Simulation summary

r2SCAN predicts that Ir (fcc) sigma-9 (114)[1-10] symmetric tilt boundary containing S (on the most open Ir site of the GB, 1 solute/1.25 nm²) (remark: this method missed its lab check) has a ΔE_seg (bulk Ir substitutional reference, negative = exothermic segregation) of -1.13 eV.
RPBE gives F impurity at the coincidence-matched Ir(111)/Ta(110) (bcc) heterointerface (one solute per 0.77 nm² of interface, lattice-matched at 6:5 surface cells with a 19.5° twist, mismatch strain of 0.8% and -1.3% taken up by Ta) (remark: not checked against measurements; an idealized interface, with no sites tried inside the Ta) a minimum segregation energy over all sites, relative to a substitutional site in bulk Ir (negative if bound) of -3.01 eV.